Calculated properties

| Crystal | Space group | System | Theory | Remark | Result |
|---|---|---|---|---|---|
| monoclinic Y2Sc3N5 | C2/m, No. 12 | - | r2SCAN | - | hole effective mass (harmonic mean over directions) 0.366 mₑ |
| cubic CsKSe | F-43m, No. 216 | - | WC | doubtful | hole effective mass (harmonic mean over directions) 2.098 mₑ |
| W2SeTe3 | C2/m | sheet, 1 layer | rev-vdW-DF2 | - | hole effective mass (harmonic mean over directions) 0.460 mₑ |
| monoclinic Ge2Sn3SiN8 | C2, No. 5 | - | PBEsol | - | hole effective mass (harmonic mean over directions) 1.424 mₑ |
| monoclinic InAl5N6 | Pm, No. 6 | - | PBE | doubtful | hole effective mass (harmonic mean over directions) 1.223 mₑ |
| Na2Li2ScNbN4 | Pm | - | PBEsol | doubtful | hole effective mass (harmonic mean over directions) 0.719 mₑ |
| trigonal BaNbSbO6 | P312, No. 149 | - | r2SCAN | - | hole effective mass (harmonic mean over directions) 2.021 mₑ; modulus of rigidity (Hill average) 38.02 GPa; modulus of elasticity (Hill average) 100.3 GPa; ω_max(Γ) of the simulation cell 716.6 cm⁻¹; polycrystalline Poisson's ratio ν (Hill average) 0.319; polycrystalline longitudinal sound velocity 5.231 km/s |
| trigonal Ga4TeSeS2 | P3m1, No. 156 | - | r²SCAN+D4 | - | hole effective mass (harmonic mean over directions) 0.268 mₑ |
| rhombohedral MoSeTe | R3m, No. 160 | - | LDA | - | hole effective mass (harmonic mean over directions) 0.909 mₑ |
| monoclinic Mo3S4Se2 | Cm, No. 8 | 2D sheet, 2 layers | PBE+D3(BJ) | - | hole effective mass (harmonic mean over directions) 1.023 mₑ |
| rhombohedral InAl2GaO6 | R3, No. 146 | - | PBE | doubtful | hole effective mass (harmonic mean over directions) 1.925 mₑ |
| cubic ordered AlAs0.75P0.25 | P-43m, No. 215 | - | PBE | - | hole effective mass (harmonic mean over directions) 0.265 mₑ |
| gamma-GaSe | R3m, No. 160 | 2D sheet, 2 layers | rev-vdW-DF2 | - | hole effective mass (harmonic mean over directions) 2.044 mₑ |
| trigonal TiSiC2 | P3m1, No. 156 | - | MS2 | - | hole effective mass (harmonic mean over directions) 0.407 mₑ |
| rhombohedral ordered Mo0.25W0.75S2 | R3m, No. 160 | 2D sheet, 2 layers | PBE+D3(BJ) | - | hole effective mass (harmonic mean over directions) 0.915 mₑ |
| orthorhombic ZrS2 | Pca21, No. 29 | - | PBE | - | hole effective mass (harmonic mean over directions) 0.377 mₑ |